First-principles data

crystal	method	remark	result
P-6m2 MoP(10-10) on Fm-3m CaS(100)	r2SCAN+rVV10	this method failed a lab check: work of separation	ideal work of separation 0.614 J m-2
SnO(001)/CuGaSe2(110)	r2SCAN+rVV10	-	ideal work of separation 0.434 J m-2; shortest distance across the interface 2.57 Å; dipole-induced potential shift at the interface -0.939 eV
Ta2C(01-11)/hexagonal La(0001)	r2SCAN+rVV10	-	ideal work of separation 2.57 J m-2; shortest distance across the interface 2.68 Å; contact potential difference Φ(film) − Φ(substrate) 1.22 eV
AgCoO2(0001)/InGaO3(0001)	r2SCAN+rVV10	-	ideal work of separation 0.936 J m-2; shortest distance across the interface 2.06 Å; dipole-induced potential shift at the interface 0.0155 eV